| Crystal | Symmetry | System | experiment | Method | Result |
|---|---|---|---|---|---|
| rhombohedral CdInPS | R3m, #160 | +2.4% strain along [0001], no Poisson relaxation | - | r2SCAN+D3(BJ) | calculated min. direct gap 0.980 eV |
| MgZrN2 | I41/amd | - | - | GLLB-SC | calculated min. direct gap 2.087 eV |
| rhombohedral Ra2AsI | R-3m, #166 | uniaxially strained by -2% along [11-20] | - | DD-r2SCANH | calculated min. direct gap 2.376 eV |
| trigonal Ga2Al4P3N3 | P3m1, #156 | - | - | HSE06 | calculated min. direct gap 0.315 eV |
| rhombohedral In3AlN4 | R-3m, #166 | - | - | PBEsol | calculated min. direct gap 0.891 eV |
| tetragonal Sn2GeSi | P-4m2, #115 | - | - | HSE06 | calculated min. direct gap 0.605 eV |
| tetragonal Cd4BeS5 | I-4m2, #119 | - | - | CAM-B3LYP | calculated min. direct gap 5.030 eV |
| tetragonal MgBeGe2P4 | I-4, #82 | -3.6% isotropic strain within the (001) plane | - | PBEsol | calculated min. direct gap 1.249 eV |
| HgCdSe2 | Cm | at 4 GPa | - | PBE0-1/3 | calculated min. direct gap 1.816 eV |
| trigonal CaSiTeO6 | P312, #149 | - | - | HISS+SOC | calculated min. direct gap 6.735 eV |
| rhombohedral SrTiF6 | R-3m, #166 | -0.75% isotropic strain within the (0001) plane | - | r2SCAN | calculated min. direct gap 5.011 eV |
| tetragonal CsRbOsO4 | I-4, #82 | - | - | HISS+SOC | calculated min. direct gap 3.396 eV; Voigt–Reuss–Hill shear modulus 3.45 GPa; Young's modulus E in the Hill approximation 9.62 GPa; C11 28.26 GPa; C12 11.80 GPa; C13 10.82 GPa |
| orthorhombic Ag2ScF5 | Immm, #71 | - | - | LDA | calculated min. direct gap 1.432 eV |
| monoclinic Au2GeSe3 | Cc, #9 | - | - | SCAN+rVV10 | calculated min. direct gap 1.000 eV |
| cubic Rb3PSe4 | I-43m, #217 | using the Rb3SbSe4 cell parameters | - | r2SCAN+SOC | calculated min. direct gap 2.336 eV |
| cuprite Cu2O | - | - | band gap 2.0 eV (0 K) | DD-r2SCANH | calculated min. direct gap 1.796 eV |
| tetragonal MgZn4SSe4 | I-4m2, #119 | uniaxially strained by +1% along [001] | - | HSE06 | calculated min. direct gap 2.656 eV; strain energy E_s 0.349 meV per atom; uniaxial stress (+ tensile, − compressive) 0.491 GPa |
| rhombohedral Lu2OSeF2 | R-3m, #166 | - | - | AM05 | calculated min. direct gap 2.849 eV |
| GaAlAs2 | Pmm2 | - | - | MGGAC | calculated min. direct gap 2.159 eV |
| rhombohedral Mg2Pb3S5 | R-3m, #166 | uniaxially strained by -2% along [1-100] | - | PBEsol0 | calculated min. direct gap 1.829 eV; strain energy E_s 2.104 meV per atom; uniaxial stress (+ tensile, − compressive) -1.512 GPa |
| orthorhombic Hf3GeO8 | Pmmm, #47 | - | - | HSE06 | calculated min. direct gap 3.332 eV |
| orthorhombic Mg2OS | Pmmn, #59 | at 6 GPa | - | HSE06 | calculated min. direct gap 4.320 eV |
| orthorhombic Mg2CdZnTe4 | Pmm2, #25 | +3.38% [010]/[100] shear strain | - | r2SCAN | calculated min. direct gap 1.985 eV |
| tetragonal ScGa2AlN4 | P-42m, #111 | -1.6% isotropic strain within the (100) plane | - | HSE06 | calculated min. direct gap 4.182 eV |